DFT results

Calculations on SrZnSi2O6 (space group No. 148) with PBEsol+D3 yield a computed E_gap of 3.9 eV.
With r2SCAN+rVV10, we obtain for C5H4N2O3S2 (space group No. 2) a computed E_gap of 2.3 eV.
Calculations on YMgAsO (space group No. 129) with HSE06 yield a computed E_gap of 1.7 eV.
With PBEsol, we obtain for Pd3In2Sn3 intermetallic (space group No. 166) (at 5 GPa) a computed E_gap of 0.0 eV.